Computed values

When an O atom (bonded to 2 In and 2 Zn; 2.65 Å from the defect) at interstitial H (charge +1; as a hydroxyl; nearest metals Ga at 2.4 Å, Zn at 2.5 Å, Zn at 2.7 Å, Zn at 2.8 Å and Ga at 2.9 Å) in amorphous form of InGaZnO$_4$ is calculated with r²SCAN (remark: not checked against measurements; a learned potential made the glass; includes a lasting rearrangement of the glass; without the cell's charged background, about 0.2 eV higher per unit of positive charge; with the core hole its sign may differ), the initial-state O 1s binding-energy shift (relative to its element's mean in the defect-free film) is -0.28 eV and the initial-state O 1s binding-energy shift (relative to the same atom without the defect) is -0.04 eV.